First-principles data

## Cr1 Mn2 Nb3 (space group P4/mmm)
r2SCAN results
formation energy per atom: 0.07 eV atom⁻¹

## EuBr2F (space group P63/mmc)
HSE06 results
calculated smallest direct band-gap energy E_g,dir: 1.00 eV

## Ge1 K2 Mn1 Se4 (space group I-42m)
r2SCAN+rVV10 results
electron effective mass m*: 0.72 m₀

## MnTi2Te4 (space group C2/m)
r2SCAN+SOC results
magnetic anisotropy energy density: 0.33 MJ/m³
magnetocrystalline anisotropy energy: 0.12 meV per magnetic atom
spin-only magnetisation: 0.19 T